Computed values

low-density a-InGaZnO₄ model with ρ = 4.75 g·cm⁻³, O atom (bonded to 2 Ga and 1 Zn; 2.79 Å from the defect) at an O vacancy holding two H (charge 0; as two H on metals; the missing O was bonded to 2 In and 1 Ga; nearest metals Ga at 1.7 Å, In at 2.0 Å, In at 2.4 Å, Ga at 3.3 Å and Zn at 3.8 Å) | r²SCAN (remark: such values missed their lab check; a learned potential made the glass; the sign means little, as η is near 1) | C_Q(¹⁷O): 4.66 MHz | asymmetry parameter η of the electric field gradient tensor: 0.94